{"compound": "adsorbed (CH3)3CN on tetragonal MoSi2(112) (Si termination, 7.3 N/nm² preadsorbed)", "system": "1.24 nm² of surface per periodic cell", "method": "rev-vdW-DF2", "remark": "the surface itself rearranges; an adsorbed state may be short-lived; the layer has a lower arrangement that the search missed; may include a further rebuilding of the surface", "closest N(ads)–Mo(surf) contact [Å]": 2.44}